| crystal | symmetry | theory | constant-volume specific heat (Cv, 298 K) [J/(g K)] |
|---|---|---|---|
| Ag<sub>3</sub>SbSe<sub>4</sub> | Pmn2<sub>1</sub>, No. 31 | r²SCAN+rVV10 | 0.253 |